Calculations on a free-standing 0.69 nm thick (100) film of NbAs (I41md) (4 atomic layers, with 2.4 O atoms/nm² adsorbed in an ordered layer on the top face, 300 K, current along [010]) with RPBE on rescaled r2SCAN geometries (remark: not checked against measurements; a slightly lower magnetic state may exist; for the clean film: a slightly lower magnetic state may exist) yield a G_bal/G_bal,clean along the same crystal direction of 0.624. Calculations on a free-standing 1.17 nm thick (001) film of tetragonal TaAs (tantalum monoarsenide) (I4₁md) (8 atomic planes, different top and bottom terminations (top: Ta), ordered array of 8.4 H adatoms per nm² on the upper surface, at 300 K, current flow in the poorer-conducting in-plane ⟨100⟩ direction) with RPBE on rescaled r2SCAN geometries (remark: not checked against measurements; for the clean film: a lower magnetic state may have been missed) yield a G_bal/G_bal,clean along the same crystal direction of 1.07.